{"compound": "vanadium nitride", "space_group": "P-6m2", "system": "Ti diffusing by the vacancy mechanism, substitutional on the V site, paired with a V vacancy, chemical potentials limited by the elemental phases or spontaneous vacancy formation, competing compounds neglected", "method": "optB86b-vdW on r2SCAN geometries", "remark": "the same calculation in r2SCAN missed its lab check; diffusion in real samples may be far faster", "Ea for diffusion, equilibrium cv, V-rich [eV]": 6.96, "Ea for diffusion, equilibrium cv, N-rich [eV]": 4.23}
{"compound": "nickel disilicide", "space_group": "Fm-3m", "system": "Co diffusing by the vacancy mechanism, initial Co substitution on the Si sublattice with an Si vacancy, most stable pair places Co on a Ni site, chemical-potential bounds set by the pure elements or zero vacancy formation energy, no other compounds considered", "method": "PBEsol on r2SCAN geometries", "remark": "the same calculation in r2SCAN missed its lab check; an upper bound; diffusion in real samples may be far faster", "Ea for diffusion, equilibrium cv, Ni-rich [eV]": 1.71, "Ea for diffusion, equilibrium cv, Si-rich [eV]": 2.39}
{"compound": "purple plague", "space_group": "Fm-3m", "system": "Ga diffusing by the vacancy mechanism, substitutional on the Al site, paired with an Al vacancy, chemical potentials limited by the elemental phases or spontaneous vacancy formation, competing compounds neglected", "method": "optB86b-vdW on r2SCAN geometries", "remark": "the same calculation in r2SCAN missed its lab check; diffusion in real samples may be far faster", "Ea for diffusion, equilibrium cv, Au-rich [eV]": 1.91, "Ea for diffusion, equilibrium cv, Al-rich [eV]": 2.57}
{"compound": "RuTi", "space_group": "Pm-3m", "system": "Na migration by the vacancy mechanism, on Ru's site, paired with a vacancy of Ru, rich limits set by the pure elements or spontaneous vacancies, ignoring other compounds", "method": "optB86b-vdW on r2SCAN geometries", "remark": "the same calculation in r2SCAN missed its lab check; an upper bound; diffusion in real samples may be far faster", "Ea for diffusion, equilibrium cv, Ru-rich [eV]": 6.51, "Ea for diffusion, equilibrium cv, Ti-rich [eV]": 4.98}
{"compound": "dinickel silicide", "space_group": "Pnma", "system": "Hf diffusing by the vacancy mechanism, Ni-substitutional, in a pair with V_Ni, axes chosen so that c > a > b, rich limits at Δμi = 0 or zero vacancy formation energy, whichever is reached first, without other compounds", "method": "RPBE on r2SCAN geometries", "remark": "the same calculation in r2SCAN missed its lab check; diffusion in real samples may be far faster", "Ea for diffusion, equilibrium cv, Ni-rich [eV]": 2.52, "Ea for diffusion, equilibrium cv, Si-rich [eV]": 1.75}
{"compound": "TaSi2", "space_group": "P6222", "system": "Rh migration by the vacancy mechanism, on Si's site, paired with a vacancy of Si, rich limits set by the pure elements or spontaneous vacancies, ignoring other compounds", "method": "r2SCAN", "remark": "this method missed its lab check; diffusion in real samples may be far faster", "Ea for diffusion, equilibrium cv, Ta-rich [eV]": 1.99, "Ea for diffusion, equilibrium cv, Si-rich [eV]": 2.68}
{"compound": "ditantalum nitride", "space_group": "P-31m", "system": "Ca diffusing by the vacancy mechanism, substitutional on the Ta site, paired with a Ta vacancy, chemical potentials limited by the elemental phases or spontaneous vacancy formation, competing compounds neglected", "method": "PBEsol on r2SCAN geometries", "remark": "the same calculation in r2SCAN missed its lab check; diffusion in real samples may be far faster", "Ea for diffusion, equilibrium cv, Ta-rich [eV]": 6.44, "Ea for diffusion, equilibrium cv, N-rich [eV]": 4.86}
{"compound": "nickel monoaluminide", "space_group": "Pm-3m", "system": "Nb diffusing by the vacancy mechanism, substitutional on the Ni site, paired with a Ni vacancy, chemical potentials limited by the elemental phases or spontaneous vacancy formation, competing compounds neglected", "method": "PBEsol on r2SCAN geometries", "remark": "the same calculation in r2SCAN missed its lab check; an upper bound; diffusion in real samples may be far faster", "Ea for diffusion, equilibrium cv, Ni-rich [eV]": 3.63, "Ea for diffusion, equilibrium cv, Al-rich [eV]": 2.51}
{"compound": "niobium trialuminide", "space_group": "I4/mmm", "system": "In diffusing by the vacancy mechanism, substitutional on the Al site, paired with an Al vacancy, chemical potentials limited by the elemental phases or spontaneous vacancy formation, competing compounds neglected", "method": "optB86b-vdW on r2SCAN geometries", "remark": "the same calculation in r2SCAN missed its lab check; diffusion in real samples may be far faster", "Ea for diffusion, equilibrium cv, Nb-rich [eV]": 2.30, "Ea for diffusion, equilibrium cv, Al-rich [eV]": 2.86}
{"compound": "divanadium nitride", "space_group": "P-31m", "system": "Be diffusing by the vacancy mechanism, substitutional on the V site, paired with a V vacancy, chemical potentials limited by the elemental phases or spontaneous vacancy formation, competing compounds neglected", "method": "RPBE on r2SCAN geometries", "remark": "the same calculation in r2SCAN missed its lab check; a structure wasn't relaxed in its final electronic state; diffusion in real samples may be far faster", "Ea for diffusion, equilibrium cv, V-rich [eV]": 4.60, "Ea for diffusion, equilibrium cv, N-rich [eV]": 3.33}
{"compound": "tantalum nitride", "space_group": "P-62m", "system": "Ge diffusing by the vacancy mechanism, substitutional on the Ta site, paired with a Ta vacancy, chemical potentials limited by the elemental phases or spontaneous vacancy formation, competing compounds neglected", "method": "r2SCAN", "remark": "this method missed its lab check; may not be converged with the cell's size; a structure wasn't relaxed in its final electronic state; diffusion in real samples may be far faster", "Ea for diffusion, equilibrium cv, Ta-rich [eV]": 7.07, "Ea for diffusion, equilibrium cv, N-rich [eV]": 4.37}
{"compound": "Ni2Al3", "space_group": "P-3m1", "system": "La migration by the vacancy mechanism, on Al's site, paired with a vacancy of Al, rich limits set by the pure elements or spontaneous vacancies, ignoring other compounds", "method": "r2SCAN", "remark": "this method missed its lab check; diffusion in real samples may be far faster", "Ea for diffusion, equilibrium cv, Ni-rich [eV]": 1.93, "Ea for diffusion, equilibrium cv, Al-rich [eV]": 2.99}
{"compound": "TiC", "space_group": "Fm-3m", "system": "Sb migration by the vacancy mechanism, on C's site, paired with a vacancy of C, rich limits set by the pure elements or spontaneous vacancies, ignoring other compounds", "method": "RPBE on r2SCAN geometries", "remark": "the same calculation in r2SCAN missed its lab check; diffusion in real samples may be far faster", "Ea for diffusion, equilibrium cv, Ti-rich [eV]": 2.50, "Ea for diffusion, equilibrium cv, C-rich [eV]": 3.00}
{"compound": "NbC", "space_group": "Fm-3m", "system": "Zr migration by the vacancy mechanism, on Nb's site, paired with a vacancy of Nb, rich limits set by the pure elements or spontaneous vacancies, ignoring other compounds", "method": "r2SCAN", "remark": "this method missed its lab check; diffusion in real samples may be far faster", "Ea for diffusion, equilibrium cv, Nb-rich [eV]": 8.10, "Ea for diffusion, equilibrium cv, C-rich [eV]": 8.04}
{"compound": "niobium disilicide", "space_group": "P6222", "system": "Pt diffusing by the vacancy mechanism, substitutional on the Si site, paired with a Si vacancy, chemical potentials limited by the elemental phases or spontaneous vacancy formation, competing compounds neglected", "method": "r2SCAN", "remark": "this method missed its lab check; diffusion in real samples may be far faster", "Ea for diffusion, equilibrium cv, Nb-rich [eV]": 2.19, "Ea for diffusion, equilibrium cv, Si-rich [eV]": 2.99}
{"compound": "Ru2Al3", "space_group": "I4/mmm", "system": "Pt diffusing by the vacancy mechanism, substitutional on the Ru site, paired with a Ru vacancy, chemical potentials limited by the elemental phases or spontaneous vacancy formation, competing compounds neglected", "method": "RPBE on r2SCAN geometries", "remark": "the same calculation in r2SCAN missed its lab check; an upper bound; diffusion in real samples may be far faster", "Ea for diffusion, equilibrium cv, Ru-rich [eV]": 5.28, "Ea for diffusion, equilibrium cv, Al-rich [eV]": 3.60}